DFT results

Zn6S5Te in R3 by PET-OMat-S (machine-learned potential) -> formation energy -0.7 eV/atom
KAg2PCl6 in R3 by PBEsol -> formation energy -0.8 eV/atom
MgPb4S3Se2 in I4/mmm by PBEsol -> formation energy -0.7 eV/atom
ZrHf2Sr2O8 in C2/m by MACE-MPA-0 (machine-learned potential) -> formation energy -3.5 eV/atom
Zn3GeO in Pm-3m by HSE06 -> formation energy -0.1 eV/atom
AgPt2Ir3 in Cm by PBEsol -> formation energy 0.1 eV/atom
VTaHf2S8 in P3m1 by r²SCAN+rVV10 -> formation energy -1.5 eV/atom
CBrN in I4mm by SevenNet-0+D3(BJ) (machine-learned potential) -> formation energy 0.4 eV/atom; vs experimental value: CBrN (Pmmn): formation enthalpy = 33.58 kcal/mol (298 K)
AlAg2BaSe4 in I-42m by PET-MAD-S 1.6 (machine-learned potential) -> formation energy -1.0 eV/atom
Zn4Rh8CdMgSi2 in I4/mmm by PBEsol -> formation energy -0.6 eV/atom
Ga3Ra2BaSi3H3 in R3 by PET-MAD-S 1.6 (machine-learned potential) -> formation energy -0.4 eV/atom
Pd5Ge in Cmme by HSE06 (remark: doubtful: it includes the strain energy of another functional's geometry) -> formation energy -0.4 eV/atom
Hg2CdMgSe4 in P3m1 by HSE06 -> formation energy -0.7 eV/atom
SrAg2 in P6/mmm by PBEsol -> formation energy -0.2 eV/atom
Cu2ScO4 in I41/a by MACE-MPA-0 (machine-learned potential) -> formation energy -1.7 eV/atom
ZrMoSi in I4/mmm by PBEsol -> formation energy -0.7 eV/atom
Zr4NiPtGe2Si2 in Cm by PBEsol -> formation energy -1.0 eV/atom
CoPtAs in P4/nmm by r²SCAN-L -> formation energy -0.1 eV/atom
K2ZnGeSe4 in P4/nbm by HSE06 -> formation energy -0.9 eV/atom
GaRu2Sc3 in P4/mmm by LDA (remark: doubtful: it includes the strain energy of another functional's geometry) -> formation energy -0.6 eV/atom
PtV2Nb2 in P2/m by AM05 (remark: doubtful: it includes the strain energy of another functional's geometry) -> formation energy -0.2 eV/atom
Mn2NiCo in P-6m2 by PBEsol (remark: doubtful: two programs disagree under PBEsol) -> formation energy 0.0 eV/atom
HfSb in Fm-3m by PBEsol -> formation energy -0.4 eV/atom
SrCa3MgIn3 in R3m, R3m order with 25% unlike pairs by PBEsol -> formation energy -0.4 eV/atom
TiCr2NiO6 in R3 by PBEsol -> formation energy -2.1 eV/atom
Bi2ZnZr6 in P-62m by SOGGA11 -> formation energy -0.5 eV/atom
Hf2Pt3Ni3 in Pmmm by r2SCAN -> formation energy -0.9 eV/atom
Mg2Pb3Se2Te3 in Immm by r2SCAN -> formation energy -0.8 eV/atom
Pb2Hg2STe3 in P3m1 by TM -> formation energy -0.1 eV/atom
Ag5Nb in P4/mmm by PBEsol -> formation energy 0.1 eV/atom
In2Au6Ag in C2/m by r2SCAN -> formation energy -0.1 eV/atom
MgNaSbCl6 in P312 by HSE06 -> formation energy -1.5 eV/atom